Calculated properties

a single Mn adatom at a square-microfacet (A-type) step on the Pt(111) surface was studied in transition-state theory on r2SCAN+rVV10 with PBEsol's prefactor (remark: this method missed its lab check on barriers; the slab's magnetism may be an artefact; only a scale, as the barrier is under 3 kT), where its terrace hopping rate per path at 400 °C equals 1.5e+11 s⁻¹.